First-principles data

[HSE06 hybrid DFT] Zn2V1.5P0.5O7 (C2/m), configurationally random alloy: calculated fundamental gap including spin–orbit effects = 3.82 eV
[HSE06 hybrid DFT] ZnSn(Sb0.896As0.104)2 (I-42d), configurationally random alloy: calculated fundamental gap including spin–orbit effects = 0.31 eV, calculated band-gap bowing = 0.87 eV
[HSE06 hybrid DFT] SiGe (Ge content 10.9%) (Fd-3m), configurationally random alloy: calculated fundamental gap including spin–orbit effects = 1.09 eV, calculated band-gap bowing = 0.14 eV
[HSE06 hybrid DFT] Cu2Cd0.5Mg0.5SiSe4 (Pmn21), configurationally random alloy: calculated fundamental gap including spin–orbit effects = 1.79 eV, calculated band-gap bowing = 0.12 eV
[HSE06 hybrid DFT] ZnGe0.25Si0.75P2 (I-42d), configurationally random alloy: calculated fundamental gap including spin–orbit effects = 1.98 eV, calculated band-gap bowing = 0.05 eV
[HSE06 hybrid DFT] Mg(Ta0.357Bi0.643)2O6 (P42/mnm), configurationally random alloy: calculated fundamental gap including spin–orbit effects = 2.00 eV, calculated band-gap bowing = 1.36 eV
[r2SCAN meta-GGA] orthorhombic Hf5C4N (Immm): calculated fundamental gap including spin–orbit effects = 0.00 eV
[HSE06 hybrid DFT] CuIn0.5Al0.5Te2 (I-42d), random alloy: calculated fundamental gap including spin–orbit effects = 1.39 eV, calculated band-gap bowing = 0.34 eV